Within TASK, substitutional bromine on the oxygen site (Br(O)) (4-fold site) in 6H-Ba₄Ta₂O₉ [P6₃/m, No. 176] (1/18 substitution) is found to have a net spin moment of the cell of 1.026 μB.
A neutral yttrium vacancy (V(Y)) (site 1 of 2) in Y₄SnC₂Bi [P-6m2, No. 187] (32-atom host supercell, chemical potentials taken from the elemental phases) was studied in r2SCAN+D3(BJ) (remark: doubtful), where its formation energy equals 5.02 eV.
Ba₄HfSnRu₂O₁₂ [R-3m, No. 166] was studied in N12, where its density of states within about 0.4 eV of the Fermi level equals 0.306 states/eV per atom, its spin polarisation near the Fermi level equals -73.13 % and its largest spin moment on one atom equals 1.334 μB.
Substitutional gallium on the tin site (Ga(Sn)) in L12 Pd₃Sn (1/8 substitution) was studied in PET-OMat-S (machine-learned potential), where its substitution energy equals 0.19 eV.
Ti3Ir2In3 [P-62m] was studied in r2SCAN, where its lattice constant a equals 7.337 Å and its lattice constant c equals 3.030 Å.
the VMnFeGa(110) surface [F-43m, No. 216] (6.0 Å slab) was studied in BEEF-vdW (remark: doubtful), where its magnetic moment equals 0.89 μB/atom.
Within PBEsol+D3, a neutral Sr vacancy (site 3 of 3) in Sr3Ga3N5 [P-1] (44-atom cell, from the pure elements) (remark: doubtful: it includes the strain energy of another functional's geometry) is found to have a formation energy of 5.88 eV.
the Ag₂Se(010) surface [Pnma, No. 62] (4.8 Å slab) was studied in r2SCAN+D3(BJ)-ATM, where its surface energy equals 0.47 J/m2.
Sc₅Ir₆Sn [C2/m, No. 12] was studied in optB88-vdW, where its density of states within about 0.4 eV of the Fermi level equals 0.338 states/eV per atom.
Ca₂GeO₄ [Fddd, No. 70] was studied in HISS, where its theoretical widest gap near the Fermi level equals 6.436 eV and its theoretical gap between filled and empty levels equals 6.436 eV.
BaCdPBr [R3m, No. 160] was studied in rev-vdW-DF2, where its theoretical band gap equals 1.18 eV.
the KGeTe₃(001) surface [P-1, No. 2] (6.5 Å slab) was studied in N12, where its theoretical smallest direct gap equals 0.430 eV.